With scalar-relativistic PBE0, we obtain for an isolated system of one neutral gallium atom and one neutral antimony atom (lowest electronic state found, relative to the separate atoms) (remark: not checked against measurements) a pair interaction energy at an interatomic distance of 0.3 Å of 9601.2 eV, a pair interaction energy at an interatomic distance of 0.35 Å of 6456.2 eV, a pair interaction energy at an interatomic distance of 0.4 Å of 4552.0 eV, a pair interaction energy at an interatomic distance of 0.45 Å of 3228.7 eV, a pair interaction energy at an interatomic distance of 0.5 Å of 2300.6 eV and a pair interaction energy at an interatomic distance of 0.6 Å of 1262.3 eV.
With scalar-relativistic r2SCAN, we obtain for an isolated system of one neutral phosphorus atom and one neutral selenium atom (lowest electronic state found, relative to the separate atoms) (remark: not checked against measurements) a pair interaction energy at an interatomic distance of 0.2 Å of 9614.9 eV, a pair interaction energy at an interatomic distance of 0.25 Å of 5970.9 eV, a pair interaction energy at an interatomic distance of 0.3 Å of 3868.0 eV, a pair interaction energy at an interatomic distance of 0.35 Å of 2625.7 eV, a pair interaction energy at an interatomic distance of 0.4 Å of 1863.5 eV and a pair interaction energy at an interatomic distance of 0.45 Å of 1373.3 eV.
With scalar-relativistic MP2, we obtain for an isolated system of one neutral iridium atom and one neutral gold atom (lowest electronic state found, relative to the separate atoms) (remark: not checked against measurements) a pair interaction energy at an interatomic distance of 0.45 Å of 7968.3 eV, a pair interaction energy at an interatomic distance of 1 Å of 333.4 eV and a pair interaction energy at an interatomic distance of 1.1 Å of 207.3 eV.
With scalar-relativistic ωB97M-V, we obtain for an isolated system of one neutral bromine atom and one neutral tellurium atom (lowest electronic state found, relative to the separate atoms) (remark: not checked against measurements) a pair interaction energy at an interatomic distance of 2.2 Å of -1.685 eV and a pair interaction energy at an interatomic distance of 2.4 Å of -2.329 eV.
Calculations on an isolated pair of neutral Sc and Pd atoms (lowest electronic state found, relative to the separate atoms) with scalar-relativistic Hartree-Fock (remark: not checked against measurements) yield a pair interaction energy at an interatomic distance of 2 Å of 0.619 eV.
With scalar-relativistic PBE0, we obtain for an isolated system of one neutral iron atom and one neutral gold atom (lowest electronic state found, relative to the separate atoms) (remark: not checked against measurements) a pair interaction energy at an interatomic distance of 0.8 Å of 429.0 eV, a pair interaction energy at an interatomic distance of 0.9 Å of 255.9 eV, a pair interaction energy at an interatomic distance of 1 Å of 157.4 eV, a pair interaction energy at an interatomic distance of 1.1 Å of 99.24 eV, a pair interaction energy at an interatomic distance of 1.2 Å of 63.77 eV and a pair interaction energy at an interatomic distance of 1.3 Å of 40.94 eV.
Calculations on an isolated system of one neutral sulfur atom and one neutral strontium atom (lowest electronic state found, relative to the separate atoms) with scalar-relativistic MP2 (remark: not checked against measurements) yield a pair interaction energy at an interatomic distance of 0.2 Å of 11182.5 eV, a pair interaction energy at an interatomic distance of 0.25 Å of 6853.4 eV, a pair interaction energy at an interatomic distance of 0.3 Å of 4467.5 eV, a pair interaction energy at an interatomic distance of 0.35 Å of 3083.4 eV, a pair interaction energy at an interatomic distance of 0.4 Å of 2229.7 eV and a pair interaction energy at an interatomic distance of 0.45 Å of 1637.7 eV.
Calculations on an isolated system of one neutral cesium atom and one neutral gold atom (lowest electronic state found, relative to the separate atoms) with scalar-relativistic Hartree-Fock (remark: not checked against measurements) yield a pair interaction energy at an interatomic distance of 1.5 Å of 43.36 eV, a pair interaction energy at an interatomic distance of 1.6 Å of 29.10 eV, a pair interaction energy at an interatomic distance of 1.8 Å of 13.27 eV, a pair interaction energy at an interatomic distance of 2 Å of 6.091 eV, a pair interaction energy at an interatomic distance of 2.2 Å of 2.661 eV and a pair interaction energy at an interatomic distance of 2.4 Å of 0.884 eV.
Calculations on an isolated pair of neutral Sc and Zr atoms (lowest electronic state found, relative to the separate atoms) with scalar-relativistic Hartree-Fock (remark: not checked against measurements) yield a pair interaction energy at an interatomic distance of 0.25 Å of 8904.4 eV, a pair interaction energy at an interatomic distance of 0.3 Å of 5886.8 eV, a pair interaction energy at an interatomic distance of 0.35 Å of 4067.0 eV, a pair interaction energy at an interatomic distance of 0.4 Å of 2799.1 eV, a pair interaction energy at an interatomic distance of 0.45 Å of 1996.9 eV and a pair interaction energy at an interatomic distance of 0.5 Å of 1474.2 eV.
Calculations on an isolated system of one neutral zirconium atom and one neutral palladium atom (lowest electronic state found, relative to the separate atoms) with scalar-relativistic MP2 (remark: not checked against measurements) yield a pair interaction energy at an interatomic distance of 0.9 Å of 316.2 eV, a pair interaction energy at an interatomic distance of 1 Å of 189.5 eV, a pair interaction energy at an interatomic distance of 1.1 Å of 115.0 eV, a pair interaction energy at an interatomic distance of 1.2 Å of 70.23 eV, a pair interaction energy at an interatomic distance of 1.3 Å of 42.66 eV and a pair interaction energy at an interatomic distance of 1.4 Å of 24.78 eV.
With scalar-relativistic MP2, we obtain for an isolated system of one neutral silicon atom and one neutral thallium atom (lowest electronic state found, relative to the separate atoms) (remark: not checked against measurements) a pair interaction energy at an interatomic distance of 0.5 Å of 1657.4 eV, a pair interaction energy at an interatomic distance of 0.6 Å of 933.4 eV, a pair interaction energy at an interatomic distance of 0.7 Å of 563.4 eV, a pair interaction energy at an interatomic distance of 0.8 Å of 350.4 eV and a pair interaction energy at an interatomic distance of 0.9 Å of 218.6 eV.
Calculations on an isolated system of one neutral neon atom and one neutral selenium atom (lowest electronic state found, relative to the separate atoms) with scalar-relativistic MP2 (remark: not checked against measurements) yield a pair interaction energy at an interatomic distance of 2.8 Å of 0.084 eV and a pair interaction energy at an interatomic distance of 3 Å of 0.033 eV.
Calculations on an isolated system of one neutral copper atom and one neutral rhodium atom (lowest electronic state found, relative to the separate atoms) with scalar-relativistic CCSD(T) (remark: not checked against measurements) yield a pair interaction energy at an interatomic distance of 0.3 Å of 8269.7 eV, a pair interaction energy at an interatomic distance of 0.35 Å of 5555.1 eV, a pair interaction energy at an interatomic distance of 0.4 Å of 3846.4 eV, a pair interaction energy at an interatomic distance of 0.45 Å of 2757.3 eV, a pair interaction energy at an interatomic distance of 0.6 Å of 1053.1 eV and a pair interaction energy at an interatomic distance of 0.7 Å of 576.4 eV.
Calculations on an isolated pair of neutral Tl atoms (lowest electronic state found, relative to the separate atoms) with scalar-relativistic r2SCAN (remark: not checked against measurements) yield a pair interaction energy at an interatomic distance of 0.45 Å of 8453.0 eV, a pair interaction energy at an interatomic distance of 0.5 Å of 5911.8 eV, a pair interaction energy at an interatomic distance of 0.6 Å of 3150.3 eV, a pair interaction energy at an interatomic distance of 0.7 Å of 1803.3 eV, a pair interaction energy at an interatomic distance of 0.8 Å of 1072.0 eV and a pair interaction energy at an interatomic distance of 0.9 Å of 658.9 eV.
With scalar-relativistic PBE0, we obtain for an isolated system of one neutral tellurium atom and one neutral lead atom (lowest electronic state found, relative to the separate atoms) (remark: not checked against measurements; lacks spin-orbit coupling, which matters here) a pair interaction energy at an interatomic distance of 2 Å of 1.922 eV, a pair interaction energy at an interatomic distance of 2.2 Å of -1.941 eV and a pair interaction energy at an interatomic distance of 2.4 Å of -3.479 eV.
Calculations on an isolated system of one neutral lead atom and one neutral bismuth atom (lowest electronic state found, relative to the separate atoms) with scalar-relativistic r2SCAN (remark: not checked against measurements; lacks spin-orbit coupling, which matters here) yield a pair interaction energy at an interatomic distance of 1.2 Å of 188.1 eV, a pair interaction energy at an interatomic distance of 1.3 Å of 122.3 eV, a pair interaction energy at an interatomic distance of 1.4 Å of 80.01 eV, a pair interaction energy at an interatomic distance of 1.5 Å of 52.46 eV, a pair interaction energy at an interatomic distance of 1.6 Å of 34.27 eV and a pair interaction energy at an interatomic distance of 1.8 Å of 13.98 eV.
With scalar-relativistic r2SCAN, we obtain for an isolated system of one neutral chlorine atom and one neutral copper atom (lowest electronic state found, relative to the separate atoms) (remark: not checked against measurements) a pair interaction energy at an interatomic distance of 0.2 Å of 9317.9 eV, a pair interaction energy at an interatomic distance of 0.25 Å of 5810.6 eV, a pair interaction energy at an interatomic distance of 0.3 Å of 3758.1 eV, a pair interaction energy at an interatomic distance of 0.35 Å of 2516.8 eV, a pair interaction energy at an interatomic distance of 0.4 Å of 1754.5 eV and a pair interaction energy at an interatomic distance of 0.45 Å of 1271.3 eV.
With scalar-relativistic LDA, we obtain for an isolated system of one neutral tellurium atom and one neutral platinum atom (lowest electronic state found, relative to the separate atoms) (remark: not checked against measurements) a pair interaction energy at an interatomic distance of 0.4 Å of 8678.1 eV, a pair interaction energy at an interatomic distance of 0.45 Å of 6040.1 eV, a pair interaction energy at an interatomic distance of 0.5 Å of 4354.2 eV, a pair interaction energy at an interatomic distance of 0.6 Å of 2428.7 eV, a pair interaction energy at an interatomic distance of 0.7 Å of 1398.2 eV and a pair interaction energy at an interatomic distance of 0.8 Å of 827.5 eV.
With scalar-relativistic r2SCAN, we obtain for an isolated pair of neutral Pd and Re atoms (lowest electronic state found, relative to the separate atoms) (remark: not checked against measurements; lacks spin-orbit coupling, which matters here) a pair interaction energy at an interatomic distance of 1.8 Å of 2.540 eV, a pair interaction energy at an interatomic distance of 2 Å of -1.161 eV and a pair interaction energy at an interatomic distance of 2.2 Å of -2.408 eV.
With scalar-relativistic CCSD(T), we obtain for an isolated system of one neutral boron atom and one neutral vanadium atom (lowest electronic state found, relative to the separate atoms) (remark: not checked against measurements) a pair interaction energy at an interatomic distance of 0.8 Å of 54.53 eV, a pair interaction energy at an interatomic distance of 1 Å of 17.90 eV, a pair interaction energy at an interatomic distance of 1.1 Å of 10.13 eV, a pair interaction energy at an interatomic distance of 1.2 Å of 5.521 eV, a pair interaction energy at an interatomic distance of 1.3 Å of 2.565 eV and a pair interaction energy at an interatomic distance of 1.4 Å of 0.817 eV.
With scalar-relativistic MP2, we obtain for an isolated system of one neutral palladium atom and one neutral lanthanum atom (lowest electronic state found, relative to the separate atoms) (remark: not checked against measurements) a pair interaction energy at an interatomic distance of 0.6 Å of 1937.3 eV, a pair interaction energy at an interatomic distance of 0.7 Å of 1120.9 eV, a pair interaction energy at an interatomic distance of 0.8 Å of 691.2 eV, a pair interaction energy at an interatomic distance of 0.9 Å of 429.4 eV, a pair interaction energy at an interatomic distance of 1 Å of 263.3 eV and a pair interaction energy at an interatomic distance of 1.1 Å of 161.2 eV.
Calculations on an isolated system of one neutral carbon atom and one neutral lutetium atom (lowest electronic state found, relative to the separate atoms) with scalar-relativistic LDA (remark: not checked against measurements) yield a pair interaction energy at an interatomic distance of 0.2 Å of 6866.8 eV, a pair interaction energy at an interatomic distance of 0.25 Å of 4160.3 eV, a pair interaction energy at an interatomic distance of 0.3 Å of 2702.0 eV, a pair interaction energy at an interatomic distance of 0.35 Å of 1822.4 eV, a pair interaction energy at an interatomic distance of 0.4 Å of 1258.1 eV and a pair interaction energy at an interatomic distance of 0.45 Å of 889.1 eV.
With scalar-relativistic PBE0, we obtain for an isolated pair of neutral F and Ga atoms (lowest electronic state found, relative to the separate atoms) (remark: not checked against measurements) a pair interaction energy at an interatomic distance of 0.45 Å of 749.3 eV, a pair interaction energy at an interatomic distance of 0.5 Å of 545.0 eV, a pair interaction energy at an interatomic distance of 0.6 Å of 306.3 eV, a pair interaction energy at an interatomic distance of 0.7 Å of 182.5 eV, a pair interaction energy at an interatomic distance of 0.8 Å of 111.4 eV and a pair interaction energy at an interatomic distance of 0.9 Å of 64.74 eV.
Calculations on an isolated system of one neutral chromium atom and one neutral niobium atom (lowest electronic state found, relative to the separate atoms) with scalar-relativistic r2SCAN (remark: not checked against measurements) yield a pair interaction energy at an interatomic distance of 1.2 Å of 30.65 eV, a pair interaction energy at an interatomic distance of 1.3 Å of 15.96 eV, a pair interaction energy at an interatomic distance of 1.4 Å of 7.358 eV, a pair interaction energy at an interatomic distance of 1.5 Å of 2.645 eV, a pair interaction energy at an interatomic distance of 1.6 Å of 0.375 eV and a pair interaction energy at an interatomic distance of 1.8 Å of -1.337 eV.